compound & space group & system & theory & remark & result & experimental value \\
\hline
beta-WB & - & uniaxial [001] strain of -0.5% & DFT-PBEsol & - & DOS near E$_F$ (about ±0.2 eV) 0.398 states/eV per atom; average v$_F$ 6.720 10⁵ m/s; total energy per atom referenced to zero strain 0.315 meV atom⁻¹; uniaxial tensile stress (negative in compression) -2.124 GPa & - \\
hexagonal NiIrV & P6$_3$/mmc, no. 194 & - & SevenNet-0 (machine-learned potential) & without LO-TO splitting & highest Γ-point phonon frequency 241 cm-1 & - \\
wurtzite AlN & - & [0001]–[1$\bar{1}$00] shear strain: +1.5% & DFT-r2SCAN & - & total energy per atom referenced to zero strain 0.901 meV atom⁻¹; τ$_{shear}$ 1.859 GPa & - \\
rhombohedral Ca$_2$OS & R$\bar{3}$m, no. 166 & - & DFT (LDA) & - & electron effective mass 0.48 m₀ & - \\
trigonal GaSiCN & P3m1, no. 156 & - & TM & - & E$_{form}$ -0.48 eV per atom & - \\
BaTi2P2 & I4/mmm & - & DFT-r2SCAN & - & DOS near E$_F$ (about ±0.2 eV) 0.793 states/eV per atom; unscreened plasma energy averaged over polarisation directions 3.526 eV; intraband plasma energy for polarisation parallel to the basal plane 3.672 eV; intraband plasma energy for polarisation parallel to the c axis 3.215 eV; mean ρ$_0$ × λ over crystal directions 14.73 10⁻¹⁶ Ω m²; ρλ perpendicular to the c-axis 13.49 10⁻¹⁶ Ω m² & - \\
monoclinic TeSe$_2$ & C2, no. 5 & - & RPA@r2SCAN & - & E$_{form}$ -0.01 eV per atom & - \\
cubic TiSnF$_6$ & Fm$\bar{3}$m, no. 225 & - & PET-MAD-S 1.6 (machine-learned potential) & - & E$_{form}$ -3.18 eV per atom & - \\
tetragonal Mg$_4$BeSe$_5$ & I$\bar{4}$, no. 82 & - & MACE-MPA-0 (machine-learned potential) & - & c$_{44}$ 29.99 GPa; Poisson's ratio (Voigt–Reuss–Hill average) 0.311; speed of sound (longitudinal, polycrystalline) 4.984 km s⁻¹; transverse elastic wave velocity in the polycrystal 2.609 km s⁻¹; Θ$_D$ (elastic) 297.3 K & - \\
tetragonal Cs$_2$GeF$_2$Cl$_4$ & I4/mmm, no. 139 & 3 GPa & DFT-r2SCAN & - & ΔV/V$_0$ -14.67 % & - \\
monoclinic Al$_2$Te$_3$ & Cc, no. 9 & - & DFT-HSE06 & - & theoretical minimum direct energy gap 2.324 eV & Al2Te3 (wurtzite, P63mc): optical gap 2.2 eV (300 K) \\
monoclinic BiCdInBr$_2$Cl$_4$ & C2, no. 5 & - & DFT-PBEsol & - & electron effective mass 0.94 m₀ & - \\
trigonal Al$_3$Co$_2$ & P$\bar{3}$m1, no. 164 & - & DFT-HSE06 & - & B$_0$ 156 GPa & - \\
CrMn2Ga & Fm-3m & +2.4% biaxial strain in the (001) plane & r2SCAN+SOC & doubtful: the run may have ended in a false, metastable or unconverged electronic or spin state & magnetization M 2.88 μB per atom & - \\
monoclinic In$_2$CdGeSbAs$_3$ & Cm, no. 8 & uniaxial [010] strain of +0.75% & DFT-r2SCAN & - & longest Sb–neighbour distance in the first coordination sphere 2.806 Å; average strain perpendicular to the loading direction -0.216 % & - \\
monoclinic ZnAg$_2$GeSeS$_3$ & Cm, no. 8 & - & PET-OMAD-S (machine-learned potential) & - & E$_{form}$ -0.34 eV per atom & - \\